We ran DFT (PBEsol) on CsK$_2$GaCl$_6$ [Fm-3m] (remark: doubtful: the cell and its end members may not have kept one structure) and found that its energy of mixing ΔE$_{mix}$ (reference states: Cs$_3$GaCl$_6$ and K$_3$GaCl$_6$, both in space group Fm-3m) is 65.83 meV atom⁻¹.